Simulation summary

r²SCAN+rVV10 run on claudetite (As2O3) finished: heat of formation = -1.30 eV/atom; vs experimental value: formation enthalpy = -312.8 kcal/mol for As4O6, or -1.356 eV/atom (monoclinic, 298 K)
r²SCAN shifted to the HSE06 gap run on CuTlLi2Cl4 (Cmcm, No. 63) finished: direct absorption edge (α = 1 μm⁻¹) = 3.63 eV, calculated absorption edge offset above Eg = 0.64 eV, direct absorption edge (α = 10 μm⁻¹) = 4.20 eV, direct absorption coefficient at 589 nm = 0.00 per μm, maximum theoretical PV efficiency for a 0.5-micrometer-thick absorber (direct absorption only) = 0.6 %
r2SCAN meta-GGA run on ZrHfSb (Pnma, No. 62) finished: Zr quadrupolar coupling magnitude = 14.6 MHz, highest pure quadrupole resonance frequency of zirconium = 3.92 MHz, principal EFG component Vzz at the Sb site = 7.11 ×10²¹ V/m², EFG asymmetry (Sb) = 0.12, Sb quadrupolar coupling magnitude = 93.4 MHz, highest pure quadrupole resonance frequency of antimony = 27.9 MHz
HSE06 hybrid DFT run on Rb2Ni3F8 (C2/m) finished: calculated bandgap energy = 5.93 eV
r2SCAN meta-GGA run on KCrS2 (R-3m) finished: principal EFG component Vzz at the K site = -3.38 ×10²¹ V/m², EFG asymmetry (K) = 0.00, K quadrupolar coupling magnitude = 4.93 MHz, highest pure quadrupole resonance frequency of potassium = 2.47 MHz, principal EFG component Vzz at the Cr site = 1.04 ×10²¹ V/m², EFG asymmetry (Cr) = 0.00
r²SCAN+U run on V12O29 (P-1) finished: volume = 12.2 A^3/atom
r2SCAN meta-GGA run on EuNaBO3 (C2/m, No. 12) finished: depth of the opposite-spin VBM below the overall VBM = 4.11 eV, fully spin-polarised energy range at the bottom of the conduction band = 0.40 eV
r²SCAN+rVV10 run on InGeF5 (C2/m, No. 12) finished: average In Bader charge = 2.22 e, average Ge Bader charge = 1.60 e, average F Bader charge = -0.76 e
r2SCAN meta-GGA run on Pd4Ag3Bi2 (P-3m1) finished: real part of the dielectric function at 633 nm = -2.5, dielectric loss factor ε″ at 633 nm wavelength = 16
r2SCAN meta-GGA run on Li3AlSiO5 (Pna21) finished: mean Li Bader volume = 3.0 Å3, mean Al Bader volume = 3.5 Å3, mean Si Bader volume = 2.8 Å3, mean O Bader volume = 16.6 Å3
r2SCAN meta-GGA run on Sn4Ir3MgSr2 (P-4m2, No. 115) finished: worst-axis ρ0λ = 34.9 ×10⁻¹⁶ Ω m²
r2SCAN meta-GGA run on LaNiPtAl (R3m) finished: 5d orbital population per La atom (occupied states) = 2.1, occupied La 5d band center relative to the Fermi level = -2.58 eV, 4f orbital population per La atom (occupied states) = 0.2, occupied La 4f band center relative to the Fermi level = -2.00 eV, 3d orbital population per Ni atom (occupied states) = 8.9, occupied Ni 3d band center relative to the Fermi level = -1.66 eV
r²SCAN+rVV10 run on Cs2RbAg3Bi2 (R-3m) finished: volume = 36.6 A^3/atom
r2SCAN meta-GGA run on AlMn3 (Fm-3m, No. 225) finished: shortest Mn–Al distance = 2.67 Å, Mn–Mn nearest-neighbor distance = 2.67 Å
r2SCAN meta-GGA run on CrNbTi (Imma, No. 74) finished: ħω_p = 2.92 eV, r.m.s. Fermi speed = 2.38 ×10⁵ m/s, bulk resistivity × electron mean free path = 15.4 ×10⁻¹⁶ Ω m², min. plasma freq. = 1.99 eV, max. plasma freq. = 3.69 eV, ρλ along the most favorable axis = 10.8 ×10⁻¹⁶ Ω m²
r2SCAN meta-GGA run on AlRh2Ca2 (C2/c, No. 15) finished: volume = 20.7 A^3/atom
r2SCAN meta-GGA run on Sn3GaIr2Ca2 (Cm, No. 8) finished: worst-axis ρ0λ = 22.8 ×10⁻¹⁶ Ω m²
r²SCAN+U run on MnNaRb2O4 (P21/m, No. 11) finished: average spin moment per Mn atom including induced moments = 2 μB
r²SCAN shifted to the HSE06 gap run on TaCa2Na3O6 (C2/m, No. 12) finished: direct absorption edge (α = 1 μm⁻¹) = 6.23 eV, calculated absorption edge offset above Eg = 0.28 eV, direct absorption edge (α = 10 μm⁻¹) = 6.36 eV, direct absorption coefficient at 589 nm = 0.00 per μm, maximum theoretical PV efficiency for a 0.5-micrometer-thick absorber (direct absorption only) = 0.0 %
r²SCAN+U run on V6O7F5 (P1, No. 1) finished: depth of the opposite-spin VBM below the overall VBM = 2.31 eV, fully spin-polarised energy range at the bottom of the conduction band = 1.63 eV
r2SCAN meta-GGA run on SrNi3Zn9 (C2/m) finished: ratio of absorption cross-section to particle volume for a small sphere suspended in water at wavelengths of 400 to 700 nm = 15 μm²/μm³, ratio of absorption cross-section to particle volume for a small sphere suspended in water at wavelengths of 700 to 1350 nm = 4.6 μm²/μm³
r2SCAN meta-GGA run on PtNbTa2 (P42/mmc, No. 131) finished: Nb quadrupolar coupling magnitude = 74.9 MHz, highest pure quadrupole resonance frequency of niobium = 12.5 MHz
r2SCAN meta-GGA run on Pt2Rh3Ti4 (C2/m, No. 12) finished: optical reflectivity R at 450 nm = 55 %, optical reflectivity R at 550 nm = 54 %, optical reflectivity R at 633 nm = 55 %, optical reflectivity R at 650 nm = 54 %
r²SCAN+rVV10 run on Bi4Pd2Sr3 (C2/m, No. 12) finished: heat of formation = -0.75 eV/atom